HSE06 on r²SCAN geometries run on Zn2SnO4 (P4122) with Ce on 12.5% of the Zn sites (3.1×10²¹ cm⁻³), periodic array of neutral dopants, site beside 4 O, at the undoped r2SCAN lattice, no spin-orbit coupling (remark: not checked against measurements) finished: calculated mean energy of the majority-spin Ce f level in the gap (above the valence band edge) = 2.59 eV, calculated bottom of the majority-spin Ce f level in the gap (above the valence band edge) = 2.58 eV, calculated top of the majority-spin Ce f level in the gap (above the valence band edge) = 2.60 eV, filling of the majority-spin Ce f level in the gap = 100 %, share on Ce of the majority-spin Ce f level in the gap = 99 %